Compound, Space group, Theory, Remark, Result
AlZnAu₂La, "I4̄m2, tetragonal", DFT (PBEsol), -, "resistivity times mean free path, ρλ (along c) 15.35 10⁻¹⁶ Ω m²"
ordered MgS₀.₅Se₀.₂₅Te₀.₂₅, "Cm, monoclinic", DFT (LDA), doubtful: it includes the strain energy of another functional's geometry, formation energy -1.3 eV per atom